## RhSn2 in I4/mcm, +3% biaxial strain in the (110) plane
MS-B86bl results
average DOS within approximately ±0.2 eV of the Fermi level: 0.421 states/eV per atom
ΔE vs. the undeformed cell: 22.21 meV atom⁻¹
⟨σ∥⟩ (tension positive): 5.732 GPa

## magnesium selenide in P4₂/mnm, #136, +1.6% biaxial strain in the (100) plane, other dimensions held
PBEsol+D4 results
softest optical mode frequency at q = 0 (negative if unstable): 27.65 cm^-1
orientationally averaged electronic relative permittivity εr,∞: 4.568
n∞ (orientational average): 2.137
lab value: unstrained MgSe (rock salt, Fm-3m): refractive index = 2.44 (at 589 nm); unstrained MgSe (rock-salt, Fm-3m): electronic permittivity = 5.95

## AuNiS₂ in R3̄m, #166
TASK results
calculated bandgap: 0.0 eV

## Hf₅Ni₃ in P4/mmm, #123
PET-OMat-S (machine-learned potential) results
formation enthalpy: -0.3 eV per atom

## HgPbCl₆ in R3̄, #148
PBEsol results
electron effective mass m*: 0.38 m_0

## CdAg in P4/nmm, #129
r2SCAN results
calculated bandgap: 0.0 eV
lab value: CdAg (Pm-3m): band gap = 0 eV (metallic, no gap)

## K2HfTeO6 in Fm-3m, +2.4% uniaxial strain along [001]
PBEsol results
calculated min. direct gap: 2.278 eV

## Ba₃Au₂Zn₂As₄ in P3̄m1, #164
BEEF-vdW results
atomic volume: 27 Å^3/atom

## BaMg2AgGa in I4mm
PET-MAD-S 1.6 (machine-learned potential) results
elastic stiffness c44: 22.95 GPa
polycrystalline Poisson's ratio ν (Hill average): 0.319
longitudinal sound speed in the polycrystalline material: 3.708 km s⁻¹
polycrystalline transverse sound velocity: 1.912 km s⁻¹
θD from elastic constants: 215.0 K

## Pt2Mo-type VNi2 in Immm, -0.8% biaxial strain in the (001) plane
PBEsol results
average DOS within approximately ±0.2 eV of the Fermi level: 0.823 states/eV per atom
mean Fermi speed: 3.578 10⁵ m/s
ΔE vs. the undeformed cell: 1.960 meV atom⁻¹
⟨σ∥⟩ (tension positive): -3.768 GPa

## NbMo₅PtAg in Pmm2, #25
PET-MAD-S 1.6 (machine-learned potential) results
K0: 201 GPa

## CaPdP in P6₃/mmc, #194
r2SCAN results
average DOS within approximately ±0.2 eV of the Fermi level: 0.570 states/eV per atom
polarization-averaged intraband plasma energy: 5.226 eV
Drude ħω_p (ab-plane component): 6.303 eV
bare c-axis plasma frequency ωp,c: 1.571 eV
directionally averaged resistivity–mean free path product: 13.84 10⁻¹⁶ Ω m²
in-plane ρλ product: 10.19 10⁻¹⁶ Ω m²

## Sr₂Ni₂Si₅Ge in Amm2, #38
PBEsol results
longitudinal sound speed in the polycrystalline material: 5.994 km s⁻¹
polycrystalline transverse sound velocity: 3.495 km s⁻¹
θD from elastic constants: 449.2 K

## ScHfTi₂C₄ in P2/m, #10
MS2 results
remark: doubtful: it includes the strain energy of another functional's geometry
formation enthalpy: -0.8 eV per atom

## Hg₂Zn₃Se₄Te in R3m, #160
BEEF-vdW results
elastic stiffness c44: 13.20 GPa
polycrystalline Poisson's ratio ν (Hill average): 0.345
longitudinal sound speed in the polycrystalline material: 3.204 km s⁻¹
polycrystalline transverse sound velocity: 1.558 km s⁻¹
θD from elastic constants: 170.9 K

## BaSrAu₂ in P4/mmm, #123
PBEsol results
softest optical mode frequency at q = 0 (negative if unstable): 52.16 cm^-1
phonon-limited in-plane resistivity ρab at 300 K: 21.06 μΩ-cm
300 K lattice-scattering resistivity along c: 21.72 μΩ-cm
EPC constant λ: 0.414
electron mean free path λ (300 K): 6.698 nm